Computed values

At the r2SCAN level, CoPt4 (R-3m, rhombohedral) shows a nearest neighbours (Co–Pt) of 2.60 Å and a nearest neighbours (Pt–Pt) of 2.73 Å.
According to r2SCAN, Ac2GeF8 (C2, monoclinic) has a volume of 15.3 Å³/atom.
According to r2SCAN, WFeB (Pnma, orthorhombic) has a log moment slope with log volume of 2.58 and a hydrostatic bulk modulus of 284 GPa.
According to r2SCAN, CrCoRuGe (F-43m, cubic) has a log moment slope with log volume of 1.01 and a hydrostatic bulk modulus of 224 GPa.